a-InGaZnO4 at a low density of 5.53 g/cm³, O atom (bonded to 2 In and 1 Ga at 1.83 to 2.13 Å), quenched sample no. 4, free of defects
functional: r2SCAN with semicore states
remark: such values missed their lab check; a learned potential made the glass
quadrupole coupling C_Q of ¹⁷O: 5.86 MHz